First-principles data

Tl3OI [R-3m] | DFT-HSE06 | computed band gap: 1.6 eV